DFT (r2SCAN) predicts that Sc9ZrIn2 [P4/mmm] has an electrons per atom (filled shells, In 5p) of 2.9 and a band centre from the Fermi level (filled shells, In 5p) of -1.90 eV.

DFT (r2SCAN) gives La3EuZr4O14 [R-3m] a site moments (Eu) of 5.99 μB.

r2SCAN+rVV10 predicts that RbMgAcBr6 [P-31c] has a mean Bader basin volume (Rb) of 29.5 Å³, a mean Bader basin volume (Mg) of 6.0 Å³, a mean Bader basin volume (Ac) of 25.9 Å³ and a mean Bader basin volume (Br) of 44.3 Å³.

DFT (r2SCAN) gives LaNi2Ga2 [I4/mmm] a wavelength (dip in reflectance) of 550 nm and a reflectance (dip in reflectance) of 44 %.